With PBEsol, we obtain for a neutral Nb-on-Al antisite (next to 6 Al and 6 Nb) in AlNbTiN in P-6m2 (periodic cell with 32 atoms) a density of electronic states g(E) within roughly 0.4 eV on either side of the Fermi level of 0.467 states/eV per atom.